* the gas-phase dissociative ionization e⁻ + CrBr4 → CrBr3⁺ + Br + 2 e⁻: r²SCAN-D4//ωB97X-D3(BJ) (remark: not checked against measurements; the double hybrid and the other functionals disagree; a ground state's spin is unsure) thermochemical threshold Eth(0 K) 11.69 eV
* clean amorphous InGaZnO4 surface, N atom (bonded to 2 C and Ta; one of 3 alike) of intact adsorbed Ta(NMe2)5, adsorption density 0.86 nm⁻²: r²SCAN on r²SCAN+rVV10 geometries (remark: one small patch, and a learned potential made the glass; partly dissociated, with a bond stretched by over 18%; at best metastable, as a reacted form is lower; a bond of the surface opens) ground-state q_Bader(N) -1.25 e, QTAIM charge of N in the presence of the core hole, including the hole's charge -1.19 e, extra electrons in the adsorbate's Bader volumes with the core hole relative to the ground state (overestimate of charge transfer) 0.21, range of initial-state N 1s core-level shifts among like atoms (max − min) 0.29 eV
* a-Si3N4 slab terminated by NH2 (4.3 nm⁻²) and NH (4.3 nm⁻²), reaction C2F3O2* + H* → CHF3 + CO2* at a full inhibitor layer of CF3COOH (bound by CF3COOH + NH2* → C2O2F3* + NH3; 3.4 per nm²), lateral cell area: 1.16 nm²: transition-state theory on ωB97M-V//r²SCAN+rVV10 (remark: r2SCAN+rVV10 missed its lab check on layers' densities and losses; its edge-sharing tetrahedra may be unusually reactive; one patch of a glass that a learned potential made; the slab has a lower form) kB T² d ln k_fwd/dT at 250 °C 3.06 eV, log10 of the forward rate constant in s⁻¹ at 250 °C -15.8, log10 of the rate constant of the reverse reaction in s⁻¹ at 250 °C -19.3, Arrhenius activation energy for desorption of the gaseous product at 250 °C 0.37 eV, log10 of the rate coefficient for desorption of the gaseous product in s⁻¹ at 250 °C 11.9
* monoclinic ZrO2, zirconium self-interstitial (Zr_{i}), charge +1, spin 1/2, about C1 symmetry, nucleus: O with 4 Zr at 2.13 to 2.26 Å, 4.7 Å from the atom with the most spin: DFT-HSE06 ¹⁷O principal hyperfine coupling constant (smallest in magnitude) -2.95 MHz, ¹⁷O A-tensor eigenvalue of intermediate magnitude -3.59 MHz, oxygen-17 hyperfine interaction tensor eigenvalue farthest from zero -10.1 MHz, core contribution to the ¹⁷O Fermi contact term 1.17 MHz
* SiO(ads) → O(ads) + Si(ads) on γ-TiAl(110) (Al-terminated): harmonic transition-state theory on optB88-vdW//rev-vdW-DF2 (remark: the same calculation in rev-vdW-DF2 missed its lab check on barriers; the saddle has no imaginary mode on a rigid slab) 200 °C forward rate constant, log10(k/s⁻¹) 12.4, 300 °C forward rate constant, log10(k/s⁻¹) 12.5, 400 °C forward rate constant, log10(k/s⁻¹) 12.6, log10 of the backward rate constant in site⁻¹ s⁻¹ at 300 °C and unit coverages 7.2, log10 of the reaction probability per incident gas molecule at 300 °C 0.0
* Si substituting for Mo in free-standing monolayer MoSi2N4: r²SCAN+rVV10 (remark: such values missed their lab check) (+/0) donor level above the valence band -0.06 eV, (+/0) donor level below the conduction band 1.96 eV, defect level ε(+1/0) with respect to the vacuum level -5.53 eV, (0/-) acceptor level above the valence band 0.72 eV, (0/-) acceptor level below the conduction band 1.18 eV, defect level ε(0/-1) with respect to the vacuum level -4.75 eV
* TaF5 + SiH2Cl2 → TaHF4 + SiHCl2F (gas-phase ligand exchange): PW6B95-D3(BJ)//ωB97X-D3(BJ) (remark: not checked against measurements) activation enthalpy at 298 K relative to the separated reactants on the singlet surface 55.7 kJ/mol
* the gas-phase dissociative ionization e⁻ + Ta(NtBu)(NEt2) → Ta(NtBu)⁺ + NEt2 + 2 e⁻: r²SCAN-D4//ωB97X-D3(BJ) (remark: not checked against measurements; a ground state's spin is unsure) thermochemical threshold Eth(0 K) 10.38 eV
* gaseous BH2(NEtMe), name: (ethylmethylamino)borane: ωB97X-D3(BJ) B(center)–H(ligand) distance 1.201 Å, B–N interatomic distance 1.388 Å, angle between two B–H bonds 122 deg, θ(H–B–N) 119 deg
* clean Pt(111) surface, reaction MoOF4 → MoF4* + O*, lateral cell area: 1.07 nm²: rev-vdW-DF2//r²SCAN+rVV10 (remark: not checked against measurements; its electronic state is in doubt) reaction energy before product desorption, relative to the separated reactants 0.32 eV
* fluorinated rutile SnO2(110), with 9.3 F per nm², top Sn atom (originally bonded to 5 O and 1 F) carrying 2 CH3 (the surface has 2 F fewer), 1.29 nm² cell: r²SCAN+rVV10 (remark: a state may be metastable; sensitive to the slab's thickness) net Bader charge on the Sn atom 1.95 e, summed ligand Bader charge -0.39 e, Δz of the Sn atom (positive outward) 2.31 Å, shortest tin–surface bond length 2.05 Å, number of surface bonds retained by the Sn atom 2
* Mo substituting for Si at the coincidence interface of tetragonal MoSi2(110) with Si-terminated 3C-SiC(111), substituting on the most open Si site, one antisite atom per 0.71 nm², matched at 4:9 surface cells, rotated by 0.1°, SiC strained by -2% and -2.3%: DFT-r2SCAN (remark: not checked against measurements; an idealized interface, with no sites tried inside the SiC) ΔE_seg from a substitutional site in bulk MoSi2 (negative = attractive) -2.78 eV
* the reaction BF2* → BF* + F* on Rh(211): RPBE//rev-vdW-DF2 (remark: not checked against measurements) ΔE of reaction with adsorbates at infinite separation -0.08 eV
* Si-terminated RhSi(011) surface (MnP type, axes b < a < c) with adsorbed H atoms, simulation cell of 1.58 nm² in the surface plane: optB88-vdW//rev-vdW-DF2 (remark: not checked against measurements) mean reaction energy per adsorbate for forming the adlayer from H2(g), at 24.0 nm⁻² 0.09 eV
* O-vacancy defect near the interface between Al2O3 and GaN(0001), 0.8 Å into the amorphous Al2O3 from interface 1, the Ga face, (0001), of GaN against Al2O3, at a site bonded to 2 Al + 1 Ga, Fermi level at the VBM of GaN, against O2 molecules: HISS (remark: one site in one model; a lower structure may be missing; not checked against measurements) E_form(q = +2) 0.67 eV
* C at the symmetric tilt GB in hcp Ru with boundary plane (11-22) and tilt axis [1-100], boundary loaded with 1.06 solute atoms per nm²: DFT-PBEsol (remark: the same calculation in r2SCAN missed its lab check) segregation energy at the most stable site, relative to the most stable site in bulk Ru (negative = bound) -0.98 eV